* aqueous-phase HCl attack cleaving the Ti–N linkage of the Ti(OH)3-NH2 cluster representing an oxidized titanium nitride surface, 3 further explicit waters, etchant at 1 mol/L, its parts already together, a path on which the metal first binds the new group: ωB97M-V/SMD//B3LYP-D4 (remark: this method missed its lab check; includes the metal's uptake of water; the metal may hold too few waters) Gibbs energy of the reactant complex relative to the separated reactants (25 °C) -57.6 kJ/mol, Gibbs energy of the first transition state relative to the separated reactants (Ti-Cl forms, 25 °C) 58.8 kJ/mol, Gibbs energy of the first intermediate relative to the separated reactants (with the bond whole and a new group other than water on the metal, 25 °C) 40.4 kJ/mol, Gibbs energy of the second transition state relative to the separated reactants (2 H transfers, 25 °C) 53.1 kJ/mol, Gibbs energy of the second intermediate relative to the separated reactants (with the bond whole and a new group other than water on the metal, 25 °C) -49.8 kJ/mol, Gibbs energy of the third transition state relative to the separated reactants (Ti-N breaks, 25 °C) -13.4 kJ/mol
* ethylenediamine-assisted reaction Si(OH)2F-OSi(OH)3 + H2O (aq, Si-O cleavage, SiO2 cluster model), 3 further explicit waters, etchant at 1 mol/L, associative path: PBE0-D3(BJ)/SMD//B3LYP-D4 (remark: this method missed its lab check) Gibbs energy of the reactant complex relative to the separated reactants (25 °C) -33.1 kJ/mol, Gibbs energy of the first transition state relative to the separated reactants (Si-O forms and H transfer, 25 °C) 11.0 kJ/mol, Gibbs energy of the intermediate relative to the separated reactants (adduct, 25 °C) -14.7 kJ/mol, Gibbs energy of the second transition state relative to the separated reactants (Si-O breaks and H transfer, 25 °C) 20.4 kJ/mol, Gibbs energy of the product complex relative to the separated reactants (25 °C) -16.5 kJ/mol
* breaking of the W-O bond in a cluster model of WO3, WO2(OH)-OWO2OH, on reaction with HF2⁻ in the aqueous phase, 3 further explicit waters, etchant at 1 mol/L, a path on which the metal first binds the new group: r2SCAN-D4/SMD//B3LYP-D4 (remark: this method missed its lab check; includes the metal's uptake of water; the metal may hold too few waters; forms with a further bridge, which can be much lower, were left out) Gibbs energy of the reactant complex relative to the separated reactants (25 °C) -54.3 kJ/mol, Gibbs energy of the first intermediate relative to the separated reactants (with the bond whole and a new group other than water on the metal, 25 °C) -59.5 kJ/mol, Gibbs energy of the second transition state relative to the separated reactants (W-F forms and H transfer, 25 °C) -47.0 kJ/mol, Gibbs energy of the second intermediate relative to the separated reactants (with the bond whole and a new group other than water on the metal, 25 °C) -92.7 kJ/mol, Gibbs energy of the product complex relative to the separated reactants (25 °C) -59.3 kJ/mol
* reaction of NH3 with WO2(OH)–OWO2OH (model compound for WO3) that cleaves the W–O linkage in aqueous solution, 3 further explicit waters, etchant at 1 mol/L, a path on which the metal first binds the new group: LC-ωPBE-D3(BJ)/SMD//B3LYP-D4 (remark: this method missed its lab check; includes the metal's uptake of water; the metal may hold too few waters; forms with a further bridge, which can be much lower, were left out) Gibbs energy of the reactant complex relative to the separated reactants (25 °C) -54.9 kJ/mol, Gibbs energy of the first transition state relative to the separated reactants (W-N forms and H transfer, 25 °C) 19.4 kJ/mol, Gibbs energy of the intermediate relative to the separated reactants (with the bond whole and a new group other than water on the metal, 25 °C) -52.8 kJ/mol, Gibbs energy of the second transition state relative to the separated reactants (W-O breaks, 25 °C) 2.2 kJ/mol, Gibbs energy of the product complex relative to the separated reactants (25 °C) -33.4 kJ/mol
* Si–Ge oxidation by HO2⁻(aq) in SiGe modeled as the SiH2(GeH3)-GeH3 cluster, 3 further explicit waters, etchant at 1 mol/L, multistep oxidation: PBE0-D3(BJ)/SMD//B3LYP-D4 (remark: this method missed its lab check) Gibbs energy of the reactant complex relative to the separated reactants (25 °C) 22.5 kJ/mol, Gibbs energy of the first transition state relative to the separated reactants (Si-O forms, 25 °C) 33.6 kJ/mol, Gibbs energy of the intermediate relative to the separated reactants (adduct, 25 °C) 18.0 kJ/mol, Gibbs energy of the second transition state relative to the separated reactants (Ge-O forms, Si-Ge breaks and O-O breaks, 25 °C) 47.5 kJ/mol, Gibbs energy of the product complex relative to the separated reactants (25 °C) -398.2 kJ/mol
* the aqueous cleavage of the Si-N bond of Si(NHSiH3)2F-NHSiH3 (a cluster model of silicon nitride) by H2O2 (keeping its O-O bond), 3 further explicit waters, etchant at 1 mol/L, associative path: r2SCAN-D4/SMD//B3LYP-D4 (remark: this method missed its lab check) Gibbs energy of the reactant complex relative to the separated reactants (25 °C) 25.9 kJ/mol, Gibbs energy of the first intermediate relative to the separated reactants (adduct, 25 °C) 51.7 kJ/mol, Gibbs energy of the second intermediate relative to the separated reactants (adduct, 25 °C) 21.1 kJ/mol, Gibbs energy of the third intermediate relative to the separated reactants (adduct, 25 °C) 19.9 kJ/mol, Gibbs energy of the third transition state relative to the separated reactants (Si-N breaks, 25 °C) 34.8 kJ/mol, Gibbs energy of the product complex relative to the separated reactants (25 °C) -9.6 kJ/mol
* cleavage of the Si–Si bond in the Si cluster model Si(SiH3)(OH)2-SiH3 by NH3 in water, 3 further explicit waters, etchant at 1 mol/L, associative path: DLPNO-CCSD(T)/CBS//B3LYP-D4 plus ωB97M-V/SMD solvation (remark: this method missed its lab check) Gibbs energy of the reactant complex relative to the separated reactants (25 °C) 18.2 kJ/mol, Gibbs energy of the first transition state relative to the separated reactants (Si-N forms, 25 °C) 54.0 kJ/mol, Gibbs energy of the first intermediate relative to the separated reactants (adduct, 25 °C) 50.0 kJ/mol, Gibbs energy of the second transition state relative to the separated reactants (Si-Si breaks, 25 °C) 101.3 kJ/mol, Gibbs energy of the second intermediate relative to the separated reactants (with the bond broken and a new group on the center, 25 °C) 95.3 kJ/mol, Gibbs energy of the third transition state relative to the separated reactants (H transfer, 25 °C) 96.2 kJ/mol
* the aqueous cleavage of the Si-O bond of Si(OH)3-OPO(OH)2 (a cluster model of phosphosilicate glass) by F⁻, 3 further explicit waters, etchant at 1 mol/L, associative path: DLPNO-CCSD(T)/CBS//B3LYP-D4 plus ωB97M-V/SMD solvation (remark: this method missed its lab check) Gibbs energy of the reactant complex relative to the separated reactants (25 °C) -27.4 kJ/mol, Gibbs energy of the first transition state relative to the separated reactants (Si-F forms and H transfer, 25 °C) 5.2 kJ/mol, Gibbs energy of the intermediate relative to the separated reactants (adduct, 25 °C) -36.9 kJ/mol, Gibbs energy of the second transition state relative to the separated reactants (Si-O breaks, 25 °C) -28.4 kJ/mol, Gibbs energy of the product complex relative to the separated reactants (25 °C) -45.1 kJ/mol
* the aqueous oxidation of the Si-Si bond of Si(OH)3-SiH3 (a cluster model of silicon) by peracetic acid with HF, 3 further explicit waters, etchant at 1 mol/L, its parts already together, multistep oxidation: ωB97M-V/SMD//B3LYP-D4 (remark: this method missed its lab check) Gibbs energy of the reactant complex relative to the separated reactants (25 °C) 13.2 kJ/mol, Gibbs energy of the first transition state relative to the separated reactants (Si-O forms and 2 H transfers, 25 °C) 67.2 kJ/mol, Gibbs energy of the intermediate relative to the separated reactants (adduct, 25 °C) 65.9 kJ/mol, Gibbs energy of the second transition state relative to the separated reactants (Si-O forms, Si-Si breaks, O-O breaks and H transfer, 25 °C) 81.6 kJ/mol, Gibbs energy of the product complex relative to the separated reactants (25 °C) -538.5 kJ/mol
* hydrolytic Si–N scission mediated by aqueous NH3 in a Si(NHSiH3)2(OH)-NHSiH3 cluster representing silicon nitride, 3 further explicit waters, etchant at 1 mol/L, associative path: ωB97M-V/SMD//B3LYP-D4 (remark: this method missed its lab check) Gibbs energy of the reactant complex relative to the separated reactants (25 °C) 22.4 kJ/mol, Gibbs energy of the first transition state relative to the separated reactants (Si-O forms, 25 °C) 59.2 kJ/mol, Gibbs energy of the first intermediate relative to the separated reactants (adduct, 25 °C) 58.6 kJ/mol, Gibbs energy of the second transition state relative to the separated reactants (H transfer, 25 °C) 63.0 kJ/mol, Gibbs energy of the second intermediate relative to the separated reactants (adduct, 25 °C) 61.8 kJ/mol, Gibbs energy of the third transition state relative to the separated reactants (H transfer, 25 °C) 70.5 kJ/mol
* aqueous cleavage of the Si-O bond of Si(OSiH3)2(SiH3)-OSiH3 (a cluster model of silicon's native oxide) by OH⁻, 3 further explicit waters, etchant at 1 mol/L, associative path: PBE0-D3(BJ)/SMD//B3LYP-D4 (remark: this method missed its lab check) Gibbs energy of the reactant complex relative to the separated reactants (25 °C) 41.4 kJ/mol, Gibbs energy of the first transition state relative to the separated reactants (Si-O forms, 25 °C) 49.9 kJ/mol, Gibbs energy of the intermediate relative to the separated reactants (adduct, 25 °C) 9.6 kJ/mol, Gibbs energy of the second transition state relative to the separated reactants (Si-O breaks, 25 °C) 31.6 kJ/mol, Gibbs energy of the product complex relative to the separated reactants (25 °C) -11.5 kJ/mol
* the aqueous cleavage of the Hf-O bond of HfF3-OSi(OH)3 (a cluster model of a silicate of Hf) by HF2⁻, 3 further explicit waters, etchant at 1 mol/L, a path on which the metal first binds the new group: LC-ωPBE-D3(BJ)/SMD//B3LYP-D4 (remark: this method missed its lab check; includes the metal's uptake of water; the metal may hold too few waters; forms with a further bridge, which can be much lower, were left out) Gibbs energy of the reactant complex relative to the separated reactants (25 °C) -93.0 kJ/mol, Gibbs energy of the first transition state relative to the separated reactants (Hf-F forms, 25 °C) -51.5 kJ/mol, Gibbs energy of the first intermediate relative to the separated reactants (with the bond whole and a new group other than water on the metal, 25 °C) -110.0 kJ/mol, Gibbs energy of the second transition state relative to the separated reactants (H transfer, 25 °C) -101.4 kJ/mol, Gibbs energy of the second intermediate relative to the separated reactants (with the bond whole and a new group other than water on the metal, 25 °C) -99.8 kJ/mol, Gibbs energy of the third transition state relative to the separated reactants (Hf-O breaks, 25 °C) -65.2 kJ/mol
* aqueous-phase Si–N bond rupture by the F⁻ ion at a corner SiH-NH linkage (silicon nitride modelled as a Si4(NH)6 cage with H on its other corners), 3 further explicit waters, etchant at 1 mol/L, associative path: ωB97M-V/SMD//B3LYP-D4 (remark: this method missed its lab check) Gibbs energy of the reactant complex relative to the separated reactants (25 °C) 30.2 kJ/mol, Gibbs energy of the first transition state relative to the separated reactants (Si-F forms, 25 °C) 53.1 kJ/mol, Gibbs energy of the first intermediate relative to the separated reactants (adduct, 25 °C) 32.6 kJ/mol, Gibbs energy of the second transition state relative to the separated reactants (H transfer, 25 °C) 48.5 kJ/mol, Gibbs energy of the second intermediate relative to the separated reactants (adduct, 25 °C) 36.1 kJ/mol, Gibbs energy of the product complex relative to the separated reactants (25 °C) -53.1 kJ/mol
* Si-N bond-breaking reaction in wet etching of silicon nitride by aqueous HF plus H3O⁺ (cluster model SiH(OH)2-NHSiH3), 3 further explicit waters, etchant at 1 mol/L, its parts already together, associative path: r2SCAN-D4/SMD//B3LYP-D4 (remark: this method missed its lab check) Gibbs energy of the reactant complex relative to the separated reactants (25 °C) 17.7 kJ/mol, Gibbs energy of the first transition state relative to the separated reactants (Si-F forms and H transfer, 25 °C) 26.8 kJ/mol, Gibbs energy of the intermediate relative to the separated reactants (adduct, 25 °C) -27.0 kJ/mol, Gibbs energy of the second transition state relative to the separated reactants (Si-N breaks, 25 °C) -19.8 kJ/mol, Gibbs energy of the product complex relative to the separated reactants (25 °C) -63.9 kJ/mol
* the aqueous cleavage of the Si-H bond of Si(SiH3)3-H (a cluster model of silicon) by F⁻ with NH4⁺, 3 further explicit waters, etchant at 1 mol/L, its parts already together, associative path: r2SCAN-D4/SMD//B3LYP-D4 (remark: this method missed its lab check) Gibbs energy of the reactant complex relative to the separated reactants (25 °C) 27.1 kJ/mol, Gibbs energy of the first transition state relative to the separated reactants (Si-F forms, 25 °C) 74.2 kJ/mol, Gibbs energy of the intermediate relative to the separated reactants (adduct, 25 °C) 65.7 kJ/mol, Gibbs energy of the second transition state relative to the separated reactants (Si-H breaks and H transfer, 25 °C) 89.3 kJ/mol, Gibbs energy of the product complex relative to the separated reactants (25 °C) 12.0 kJ/mol
* aqueous Si-Br bond hydrolysis in the halogen-etched Si model cluster Si(SiH3)3-Br, 3 further explicit waters, in pure water, associative path: LC-ωPBE-D3(BJ)/SMD//B3LYP-D4 (remark: this method missed its lab check) Gibbs energy of the reactant complex relative to the separated reactants (25 °C) 20.8 kJ/mol, Gibbs energy of the intermediate relative to the separated reactants (adduct, 25 °C) 13.0 kJ/mol, Gibbs energy of the second transition state relative to the separated reactants (Si-Br breaks and H transfer, 25 °C) 17.4 kJ/mol, Gibbs energy of the product complex relative to the separated reactants (25 °C) 3.5 kJ/mol
* breaking of the Si-N bond by OH⁻(aq) in SiN_x modeled as the cluster Si(NH2)2(OH)-NHSiH3, 3 further explicit waters, etchant at 1 mol/L, associative path: ωB97M-V/SMD//B3LYP-D4 (remark: this method missed its lab check) Gibbs energy of the reactant complex relative to the separated reactants (25 °C) -3.2 kJ/mol, Gibbs energy of the first transition state relative to the separated reactants (Si-O forms, 25 °C) 52.5 kJ/mol, Gibbs energy of the first intermediate relative to the separated reactants (adduct, 25 °C) 21.7 kJ/mol, Gibbs energy of the second transition state relative to the separated reactants (H transfer, 25 °C) 55.9 kJ/mol, Gibbs energy of the second intermediate relative to the separated reactants (adduct, 25 °C) 53.7 kJ/mol, Gibbs energy of the product complex relative to the separated reactants (25 °C) -21.6 kJ/mol
* splitting of the SiF2-Si bond by H2O at a (100)-type edge atom of a water-solvated ten-atom silicon cage with dangling bonds saturated by hydrogen, 3 further explicit waters, in pure water, associative path: PBE0-D3(BJ)/SMD//B3LYP-D4 (remark: this method missed its lab check) Gibbs energy of the reactant complex relative to the separated reactants (25 °C) 32.0 kJ/mol, Gibbs energy of the first transition state relative to the separated reactants (Si-O forms and H transfer, 25 °C) 43.0 kJ/mol, Gibbs energy of the first intermediate relative to the separated reactants (adduct, 25 °C) 30.1 kJ/mol, Gibbs energy of the second transition state relative to the separated reactants (Si-Si breaks, 25 °C) 56.6 kJ/mol, Gibbs energy of the second intermediate relative to the separated reactants (with the bond broken and a new group on the center, 25 °C) 44.3 kJ/mol, Gibbs energy of the third transition state relative to the separated reactants (2 H transfers, 25 °C) 47.5 kJ/mol
* the aqueous oxidation of the Si-Si bond of Si(SiH3)(NH2)(OH)-SiH3 (a cluster model of silicon with nitrogen) by HO2⁻, 3 further explicit waters, etchant at 1 mol/L, multistep oxidation: ωB97M-V/SMD//B3LYP-D4 (remark: this method missed its lab check) Gibbs energy of the reactant complex relative to the separated reactants (25 °C) -3.5 kJ/mol, Gibbs energy of the first transition state relative to the separated reactants (Si-O forms, 25 °C) 20.8 kJ/mol, Gibbs energy of the intermediate relative to the separated reactants (adduct, 25 °C) 1.0 kJ/mol, Gibbs energy of the second transition state relative to the separated reactants (Si-O forms, Si-Si breaks, O-O breaks and H transfer, 25 °C) 17.0 kJ/mol, Gibbs energy of the product complex relative to the separated reactants (25 °C) -550.3 kJ/mol
* Si–Si bond breaking by F⁻ attack on Si(SiH3)F2-SiH3 in water (cluster model for Si), 3 further explicit waters, etchant at 1 mol/L, associative path: ωB97M-V/C-PCM//B3LYP-D4 (remark: this method missed its lab check) Gibbs energy of the reactant complex relative to the separated reactants (25 °C) 27.4 kJ/mol, Gibbs energy of the first intermediate relative to the separated reactants (adduct, 25 °C) -13.5 kJ/mol, Gibbs energy of the second intermediate relative to the separated reactants (with the bond broken and a new group on the center, 25 °C) 34.1 kJ/mol, Gibbs energy of the third transition state relative to the separated reactants (Si-O forms and H transfer, 25 °C) 42.1 kJ/mol, Gibbs energy of the product complex relative to the separated reactants (25 °C) -134.4 kJ/mol
* reaction in which Cl2 in water oxidizes the germanium–silicon bond of the SiGe model cluster GeH2(SiH3)-SiH3, 3 further explicit waters, etchant at 1 mol/L, one-step oxidation: ωB97M-V/SMD//B3LYP-D4 (remark: this method missed its lab check) Gibbs energy of the reactant complex relative to the separated reactants (25 °C) 29.2 kJ/mol, Gibbs energy of the transition state relative to the separated reactants (Ge-Cl forms, Si-Cl forms, Ge-Si breaks and Cl-Cl breaks, 25 °C) 103.7 kJ/mol, Gibbs energy of the product complex relative to the separated reactants (25 °C) -326.0 kJ/mol
* rupture of the silicon–chlorine bond in Si(OSiH3)(OH)2-Cl (a molecular model of SiO2 with residual chlorine) by the HF2⁻ ion in aqueous medium, 3 further explicit waters, etchant at 1 mol/L, associative path: ωB97M-V/SMD//B3LYP-D4 (remark: this method missed its lab check) Gibbs energy of the reactant complex relative to the separated reactants (25 °C) 3.7 kJ/mol, Gibbs energy of the first transition state relative to the separated reactants (Si-F forms, 25 °C) 25.5 kJ/mol, Gibbs energy of the intermediate relative to the separated reactants (adduct, 25 °C) -3.1 kJ/mol, Gibbs energy of the second transition state relative to the separated reactants (Si-Cl breaks, 25 °C) 0.7 kJ/mol, Gibbs energy of the product complex relative to the separated reactants (25 °C) -52.9 kJ/mol
* the aqueous cleavage of the Si-O bond of Si(OH)3-OHf(OH)3 (a cluster model of a silicate of Hf) by F⁻, 3 further explicit waters, etchant at 1 mol/L, associative path: ωB97M-V/C-PCM//B3LYP-D4 (remark: this method missed its lab check; includes the metal's uptake of water; the metal may hold too few waters; forms with a further bridge, which can be much lower, were left out) Gibbs energy of the reactant complex relative to the separated reactants (25 °C) -80.4 kJ/mol, Gibbs energy of the first transition state relative to the separated reactants (Si-F forms, 25 °C) -8.1 kJ/mol, Gibbs energy of the intermediate relative to the separated reactants (adduct, 25 °C) -50.8 kJ/mol, Gibbs energy of the second transition state relative to the separated reactants (Si-O breaks, 25 °C) -30.4 kJ/mol, Gibbs energy of the product complex relative to the separated reactants (25 °C) -56.4 kJ/mol
* cleavage of the Si–N bond of the silicon nitride cluster model Si(NH2)3-NHSi(OH)3 by HF in aqueous solution, 3 further explicit waters, etchant at 1 mol/L, associative path: ωB97M-V/SMD//B3LYP-D4 (remark: this method missed its lab check) Gibbs energy of the reactant complex relative to the separated reactants (25 °C) -14.5 kJ/mol, Gibbs energy of the first transition state relative to the separated reactants (Si-F forms, 25 °C) 4.9 kJ/mol, Gibbs energy of the first intermediate relative to the separated reactants (adduct, 25 °C) -46.8 kJ/mol, Gibbs energy of the second transition state relative to the separated reactants (H transfer, 25 °C) -5.4 kJ/mol, Gibbs energy of the second intermediate relative to the separated reactants (adduct, 25 °C) -31.5 kJ/mol, Gibbs energy of the third transition state relative to the separated reactants (H transfer, 25 °C) -8.4 kJ/mol